DFT results

Crystal	System	Method	Remark	Overall reaction energy per atom removed [eV]
fluorinated monoclinic HfO2(-111), with 18.3 F per nm²	reaction Hf* + 4 F* + 2 NH3(g) → Hf vacancy + HfF2(NH2)2(g) + 2 HF(g) at a top Hf atom (originally bonded to 6 F; already out on the surface, 6.3 Å from its lattice site), in a rebuilt form of the surface, 1.31 nm² cell	rev-vdW-DF2//r2SCAN+rVV10	r2SCAN+rVV10 missed its lab check on which materials etch; the surface has many rebuilt forms, and lower ones may exist; the surface is metastable, as it has a lower form	4.34